DFT results

| crystal | space group | system | experiment | functional | result |
|---|---|---|---|---|---|
| N-diniobium pentoxide | #12 | (001) biaxial strain, ε_∥ = -3.6%, ε_⊥ = 0 | unstrained Nb2O5 (orthorhombic, Pbam): band gap = 3.5 eV | DFT-HSE06 | theoretical direct gap E_g,dir 3.716 eV; ΔE vs. the undeformed cell 49.72 meV/atom; half-trace of the in-plane stress tensor (compression negative) -15.47 GPa |
| ordered In0.5Ga0.25Al0.25As | #121 | - | - | HISS+SOC | theoretical direct gap E_g,dir 1.284 eV |